First-principles data

[r2SCAN+rVV10] monoclinic BiGeLa4Se2 (P2/m): avg. Bader charge (La) = 1.58 e, avg. Bader charge (Ge) = -1.89 e, avg. Bader charge (Bi) = -1.57 e, avg. Bader charge (Se) = -1.43 e
[r2SCAN] monoclinic Ba5Si (C2/m): net spin moment = 0.00 μ_B/atom
[r2SCAN] orthorhombic La3Pt2Sn3 (Cmcm): interband ε2 at 3 eV = 13, interband ε2 at 5 eV = 9.4
[r2SCAN+rVV10] tetragonal Br5Fr4K (I4/m): energy above the hull (EAH) = 59 meV/atom, calculated density = 4.72 g/cc, formation enthalpy with spin-orbit coupling = -1.931 eV atom⁻¹
[r2SCAN] monoclinic AlSn3Sr2 (Cm): avg. Bader charge (Sr) = 1.32 e, avg. Bader charge (Al) = 0.37 e, avg. Bader charge (Sn) = -1.01 e
[r2SCAN] monoclinic As2SbSc6Se3 (C2/m): unscreened plasma frequency = 3.59 eV, rms electron group velocity at EF = 5.01 ×10⁵ m/s, figure of merit ρ0λ = 20.1 ×10⁻¹⁶ Ω m², ωp,min = 2.97 eV, ħω_p (max) = 3.97 eV, ρλ product along the best axis = 16.5 ×10⁻¹⁶ Ω m²
[r2SCAN] tetragonal Al3AuGa4La2 (P-4m2): CIELAB lightness = 83, redness (a*) = 0.00, b* coordinate in CIELAB colour space = 2, CIELAB chroma = 2
[r2SCAN] SrMg6Zn2 (P4/mmm): DOS at the Fermi level = 0.45 per eV per atom